First-principles data

Within vdW-DF2, SnPdTe3Se (space group P3m1) is found to have a density of states within about 0.2 eV of the Fermi level of 0.438 states/eV per atom.